* c-Si, (Ga(Si) + Ga(Si)) complex, net magnetization 1 μB (q = -1), 0 μB (q = -2): HISS (remark: the pair isn't bound at some charges; such values missed their lab check) vertical defect-to-conduction-band transition energy, initial charge -2 0.55 eV, classical (Franck-Condon) emission energy for radiative hole capture at charge -2 0.87 eV, vertical absorption energy for exciting a valence band electron to the defect at charge -1 1.38 eV
* amorphous In-Ga-Zn-O (In:Ga:Zn = 5:1:3), O atom (neighbours Ga at 1.84 Å (which has 4 O), Zn at 1.94 Å (4 O), Zn at 2.20 Å (5 O), Zn at 2.40 Å (5 O); 3.26 Å from the defect) at an O vacancy (charge +2; the missing O was bonded to 2 In and 2 Zn; nearest metals Zn at 2.4 Å, In at 2.6 Å, Zn at 2.6 Å, In at 2.7 Å and In at 3.3 Å), broadening = 1 eV, energy calibrated to expt. ZnO peak: r²SCAN with a full core hole (remark: not checked against measurements; a learned potential made the glass; includes a lasting rearrangement of the glass) peak absorption cross section at the oxygen K edge (1st peak out of 2) 0.99 Mb, O K-edge XANES peak height (absolute cross section, 2nd of 2 peaks) 0.84 Mb
* near-interfacial germanium vacancy in a SiO₂/Si₀.₅Ge₀.₅ heterostructure ((001) orientation, Si₀.₅Ge₀.₅ strained to match Si), 2.1 Å from interface 1 on the Si₀.₅Ge₀.₅ side, at a site with 2 Ge and 2 Si nearest neighbours: HSE06 (remark: one site in one model; the defect moves or rebonds away from this site; includes a wider rearrangement of the stack; the carrier is trapped on other atoms nearby; its rebonding leaves an atom further out short of a bond; this method missed its lab check; includes rebonding) defect level above the Si₀.₅Ge₀.₅ VBM for a change of charge from -1 to 0 with atoms frozen in the initial-state geometry -0.09 eV, E(q = 0, geometry of q = -1) − E(q = 0, relaxed geometry) 0.40 eV, mass-weighted displacement ΔQ between charge states 0 and -1 11.0 amu^½ Å
* Zr_Ru in a-Ru₇₂B₂₈, site average: RPBE on r²SCAN geometries (remark: not checked against measurements; a learned potential made the glass) formation energy of the substitutional atom, bulk Zr and Ru references -1.03 eV
* indium gallium oxide (amorphous, 1 In per 2 Ga), Ga atom (neighbours O at 1.80, 1.83 and 2.02 Å; H at 1.55 Å; nearest metal In at 2.99 Å; 1.55 Å from the defect) at an O vacancy holding two H (charge 0; as two H on metals; the missing O was bonded to 2 Ga; nearest metals Ga at 1.7 Å, Ga at 1.9 Å, Ga at 2.6 Å, In at 3.4 Å and In at 3.5 Å): LAK on r²SCAN geometries (remark: such values missed their lab check; a learned potential made the glass; includes a lasting rearrangement of the glass) ⁷¹Ga quadrupolar coupling constant C_Q 38.0 MHz, asymmetry ηQ of the quadrupole coupling tensor 0.60
* Ga₂O₃ with an amorphous structure, O atom (neighbours Ga at 1.83 Å (which has 4 O), Ga at 1.85 Å (4 O), Ga at 1.85 Å (4 O)), undefected host, quenched structure no. 8: r²SCAN (remark: not checked against measurements; a learned potential made the glass) initial-state contribution to the O 1s binding energy shift from the average over O atoms in the defect-free film 0.47 eV
* zero-bias MIM junction of FE Hf₀.₅Zr₀.₅O₂(001) (Pca2_1) with W(110) on both sides, 8 cation planes thick, ordered alloy, bcc W strained to fit the film, abrupt single-domain model, polarization counted from cubic fluorite, with 1/2 O added for each outermost cation at its top interface, at the bottom electrode: RPBE on r²SCAN+rVV10 geometries (remark: the same calculation in r2SCAN+rVV10 missed its lab check; includes any change in the interface's bonding) change in the interfacial barrier EC − EF on ferroelectric switching (P away from minus toward the electrode) -0.48 eV
* amorphous In-Ga-Zn-O (In:Ga:Zn = 3:1:2), O atom (bonded to 2 In and 1 Ga; 2.61 Å from the defect) at an O vacancy (charge 0; the missing O was bonded to 3 In and 1 Ga; nearest metals In at 1.9 Å, In at 2.1 Å, In at 2.3 Å, Ga at 2.9 Å and Zn at 3.3 Å): HSE06 on r²SCAN geometries (remark: such values missed their lab check; a learned potential made the glass) ¹⁷O quadrupolar coupling constant C_Q 4.64 MHz
* reaction Ru(Me-amd)2(CO)2* → Ru(Me-amd)2(CO)* + CO* on Al-terminated RuAl(100) precovered with 2.5 CH3 per nm², 1.61 nm² cell, Me-amd: N,N'-dimethylacetamidinate: harmonic transition-state theory on optB88-vdW//rev-vdW-DF2 (remark: the same calculation in rev-vdW-DF2 missed its lab check on clean surfaces' barriers; the barrier may be far too high, as the path may not begin at the reactant's lowest pose; the saddle has no imaginary mode on a rigid slab; any barrier to entering the layer is left out; DFT didn't follow the whole path; may be too fast, as any rise to the separated fragments isn't counted) log10 of the reactive sticking probability at 300 °C, assuming no blocking by the layer 0.0
* NiSi₂ [Fm3̄m, cubic], indium impurity atoms dissolved, element-rich limits at μi = μi(pure element) or where a vacancy formation energy reaches zero, other compounds neglected: RPBE on r²SCAN geometries (remark: the same calculation in r2SCAN missed its lab check; this route is in doubt) Ni-rich equilibrium activation enthalpy of diffusion via V_Si, with its most stable site as the zero of energy 1.16 eV, equilibrium activation energy Q for diffusion via Si vacancies in the Si-rich limit, measured from its lowest-energy site 1.63 eV
* fully strained Si₀.₅Ge₀.₅ on Si(001), Si vacancy (charge -2; 2.1 Å into the Si0.5Ge0.5 from the interface; nearest its centre are Si at 1.1 Å, Si at 2.1 Å and Ge at 2.1 Å) in a stack: PBEsol on HSE06 geometries (remark: atoms' shifts narrowly missed their lab check; one small model of the interface) Ge 2p ΔBE due to the defect (initial state, single atom, r = 3.6 Å from the defect centre) -0.75 eV, Si 2p ΔBE due to the defect (initial state, single atom, r = 3.6 Å from the defect centre) -0.23 eV, defect-induced Si 2p BE shift without final-state effects (one atom 3.7 Å from the defect center, lower signed value of the 2 site types there) -0.30 eV, initial-state Si 2p BE shift due to the defect for the atom with the higher of 2 distinct values 3.7 Å from its center -0.24 eV, Si 2p ΔBE due to the defect (initial state, single atom, r = 3.8 Å from the defect centre) -0.46 eV, mean initial-state Si 2p core-electron binding energy shift (ΔCEBE) induced by the defect on 2 atoms lying 3.9 Å from its centre, the lower in value of 2 classes at that radius -0.51 eV
* amorphous-phase Y₂O₃, one N2 molecule, lowest-energy interstitial site of one cell, centre 1.99 Å from the nearest pristine host atom, shortest contact with the host N···Y 2.56 Å: PBE0-D3(BJ) on r²SCAN+rVV10 geometries (remark: not checked against measurements; a learned potential made the glass; bonds of the glass change) ΔE_sol (free gas → dissolved state, negative if exothermic) 0.33 eV